Calculated properties

Q: What does r2SCAN+rVV10 give for amorphous As$_{48}$Se$_{26}$Te$_{18}$Si$_8$ (remark: a learned potential made the glass)?
A: The harmonic phonon specific heat at 500 K is 0.298 J/(g K) and the harmonic phonon specific heat at 600 K is 0.300 J/(g K).

Task: estimate the r2SCAN+rVV10 result for amorphous C92H8 at 3.156 g/cm³ (remark: a learned potential made the glass; the glass is under strong stress).
Answer: harmonic phonon specific heat at 100 K 0.0445 J/(g K), harmonic phonon specific heat at 150 K 0.140 J/(g K), harmonic phonon specific heat at 200 K 0.280 J/(g K), harmonic phonon specific heat at 250 K 0.448 J/(g K), harmonic phonon specific heat at room temperature 0.624 J/(g K) and harmonic phonon specific heat at 400 K 0.955 J/(g K)